hybrid DFT (HSE06) run on α-quartz silica, substitutional Al impurity at the Si site adjacent to a substitutional As impurity at the Si site, charge +1, spin 1/2, about C1 symmetry, nucleus: O with 2 Si at 1.59 to 1.63 Å, 2.58 Å from the atom with the most spin (remark: HSE06, which gave the structure, may spread the hole too far) finished: p-orbital spin population in the atom's PAW sphere = 0.069 electrons
hybrid DFT (HSE06) run on monoclinic hafnium oxide, substitutional La impurity at the Hf site adjacent to an O vacancy defect, charge 0, spin 1/2, on the O site with 3 Hf at a mean 2.08 Å, about C1 symmetry, nucleus: O with 4 Hf at 2.12 to 2.29 Å, 2.12 Å from the atom with the most spin finished: p-orbital spin population in the atom's PAW sphere = 0.009 electrons